Calculated properties

According to HISS, Ba3Ga2Al3 (P63/mmc) has an electronic density of states near the Fermi level (within about 0.4 eV) of 0.321 states/eV per atom.

According to HSEsol, titanium silver carbide (Ti4AgC3) (P63/mmc) has an electronic density of states near the Fermi level (within about 0.4 eV) of 0.320 states/eV per atom.

At the DFT-PBEsol level, the Sn_Zr defect (site 2 of 4) in Zr4NbC2N3 (R3m) (dopant: Sn, 6.25%) (remark: doubtful: the cells may differ in a second way, such as a distortion that only some of them made, so their differences needn't come from the stated change) shows an electronic density of states near the Fermi level (within about 0.4 eV) of 0.283 states/eV per atom.

At the DFT-PBEsol level, YScCTe (P63mc) shows an electronic density of states near the Fermi level (within about 0.4 eV) of 0.249 states/eV per atom.

At the DFT-PBEsol level, the Ge_Si defect in gadolinium iron silicide (GdFeSi) (P4/nmm) (substitution level 1/8) shows an electronic density of states near the Fermi level (within about 0.4 eV) of 0.930 states/eV per atom, an electron spin polarization in an energy window around EF of -5.60 %, a net spin magnetic moment per cell of 58.89 μ_B and a maximum atom-resolved spin moment of 7.062 μ_B.

At the DFT-HSE06 level, bismuth arsenide (Bi4As3) (R-3m) shows an electronic density of states near the Fermi level (within about 0.4 eV) of 0.460 states/eV per atom.

According to DFT-PBEsol, the Sc-Ir-Al compound Sc2IrAl (Fm-3m) has an electronic density of states near the Fermi level (within about 0.4 eV) of 0.419 states/eV per atom.

According to TM, magnesium silicide (Mg15Si) (P-6m2) has an electronic density of states near the Fermi level (within about 0.4 eV) of 0.402 states/eV per atom.

At the r2SCAN+SOC level, Sn substituting for In in Sc3AuIn2 (P4/mmm) (1 in 8) shows an electronic density of states near the Fermi level (within about 0.4 eV) of 0.781 states/eV per atom.

According to DFT-r2SCAN, the neutral Pd_Te defect (3-fold site) in palladium telluride (Pd2Te3) (R-3m) (35 atoms per supercell) has an electronic density of states near the Fermi level (within about 0.4 eV) of 0.522 states/eV per atom.

According to DFT-HSE06, the neutral V_C defect (site 8 of 8) in Ta3Si5C8 (Pm) (32 atoms per supercell) has an electronic density of states near the Fermi level (within about 0.4 eV) of 0.277 states/eV per atom.

At the optPBE-vdW level, the neutral V_Au defect (site 2 of 7) in Pd-Au-In compound PdAu14In (Amm2) (32 atoms per supercell) shows an electronic density of states near the Fermi level (within about 0.4 eV) of 0.285 states/eV per atom.

At the DFT-PBEsol level, manganese zinc gallium carbide (Mn4ZnGaC2) (P-6m2) shows an electronic density of states near the Fermi level (within about 0.4 eV) of 0.644 states/eV per atom, an electron spin polarization in an energy window around EF of -12.68 % and a maximum atom-resolved spin moment of 1.870 μ_B.

At the DFT-r2SCAN level, La2Pd5Zn2 (P4/mmm) shows an electronic density of states near the Fermi level (within about 0.4 eV) of 0.427 states/eV per atom.

According to r2SCAN+D3(BJ), the Ge_Si defect (site 3 of 3) in platinum palladium silicide (PtPdSi) (Pm) (substitution level 1/12) has an electronic density of states near the Fermi level (within about 0.4 eV) of 0.207 states/eV per atom.

At the MS1 level, the Ge_In defect (site 2 of 2) in calcium indium oxide (Ca9In3O2) (P-3m1) (substitution level 1/6) shows an electronic density of states near the Fermi level (within about 0.4 eV) of 0.593 states/eV per atom.